The initial uptake of (benzene)(1,3-cyclohexadiene)ruthenium with no inhibitor on clean Ru(0001) vs. amorphous HfO$_2$ with 6.7 OH/nm² (P$_{prec}$ = 10 Pa) was studied in transition-state theory on optB88-vdW//r2SCAN+rVV10 (no better than guessing on published processes) (remark: r2SCAN+rVV10 missed its lab check on sticking probabilities; first steps on ideal surfaces, not a film's selectivity; one patch of a glass that a learned potential made; the limits are for a further step that takes 1 s or no time; this approach missed its lab check on selectivity; uptake on HfO2 may be too low; uptake on Ru(0001) may be too high), where its lower bound on log10(r$_{uptake}$ on Ru(0001) / r$_{uptake}$ on HfO$_2$) at 150 °C equals 0.0, its lower bound on log10(r$_{uptake}$ on Ru(0001) / r$_{uptake}$ on HfO$_2$) at 250 °C equals 5.5, its lower bound on log10(r$_{uptake}$ on Ru(0001) / r$_{uptake}$ on HfO$_2$) at 350 °C equals 5.6, its upper limit of log10 of the uptake rate on Ru(0001) over that on HfO$_2$ at 150 °C equals 10.5, its upper limit of log10 of the uptake rate on Ru(0001) over that on HfO$_2$ at 250 °C equals 12.2 and its upper limit of log10 of the uptake rate on Ru(0001) over that on HfO$_2$ at 350 °C equals 13.3.